Calculated properties

LDA run on ScAlN2 (#12), C on the N site (site 1 of 4), 1 out of 16 finished: calculated widest gap near the Fermi level = 0.546 eV, calculated gap between filled and empty levels = 0.000 eV
PBEsol run on Zn4SSePoTe (#82) finished: density = 5.923 g/cm³, mean distance to the nearest neighbour = 2.451 Å, lattice constant a = 5.845 Å, lattice constant c = 11.64 Å, mean distance from Te to its 4 nearest neighbours = 2.597 Å, mean distance from Po to its 4 nearest neighbours = 2.664 Å
HSE06 run on Ga6P4SbAs (C222), neutral P-on-Ga antisite (next to 4 P), 48-atom cell, from the pure elements finished: defect formation energy = 3.22 eV
r²SCAN run on ZnGeO3 ilmenite, Pt on the Zn site, 1 out of 8 finished: net spin moment of the cell = 2 μB, largest spin moment on one atom = 1.296 μB